Ru in P63/mmc, adsorbed atomic Br on the (0001) surface, unreconstructed, with the A step (close-packed, with a square microfacet), on the vicinal (01-19) surface with terraces 10.5 Å wide on average, between A and B steps in turn, one Br per 8.1 Å of step, with Br in the terrace's middle, in an fcc hollow, bonded to 3 Ru of the terrace | DFT (PBEsol) | height relative to the unrelaxed terrace 1.98 Å | minimum Br-Ru distance 2.55 Å
cubic Rh in Fm-3m, cubic, C atom adsorption on the (111) surface, C adsorbed mid-terrace on unreconstructed vicinal (332), coordinated to 1 terrace Rh, close-packed B-type steps (triangular microfacet), terrace width 12.3 Å, one C per 8.0 Å of step | DFT (PBEsol) | height relative to the unrelaxed terrace 1.95 Å | minimum C-Rh distance 1.68 Å